Q: What does r²SCAN give for SrLa5N6 in C2/m?
A: The hyperbolic spectral bandwidth Δ(ħω) is 0.05 eV and the ⟨ε2^inter⟩ (800–2500 nm) is 2.2.

Q: What does r²SCAN give for tetragonal Ir2RhMgB in P4/mmm, #123?
A: The ⟨ε2^inter⟩ (800–2500 nm) is 21.